SnZrI6 in R-3 by DFT-HSE06 => volume 42 Å³/atom
ZrNi₂Si₂ (zirconium nickel silicide) in I4/mmm, under 10 GPa by SevenNet-0 (machine-learned potential) (remark: without LO-TO splitting) => top optical phonon 536 cm-1
BeBiO₃ (beryllium bismuth oxide) in R3 by DFT-HSE06 => calculated smallest direct gap 2.341 eV
LaGa₃O₆ (lanthanum gallium oxide) in Pc by DFT-PBEsol => static permittivity 23
TaVRu2 in P4/mmm, on the lattice of ZrVRu2 by DFT-PBEsol => net moment 0.4 μB/atom
Mg₂PtO₄ (magnesium platinum oxide) in Pbam by TASK => mean electron mass 0.95 m_e
BeAl₂SiN₄ in I4̄2m by mBJ (remark: doubtful) => hole mass (harmonic mean over directions) 0.793 m_e
Y₂Se₃ (diyttrium triselenide) in P3̄m1 by DFT (LDA) (remark: without LO-TO splitting) => top optical phonon 213 cm-1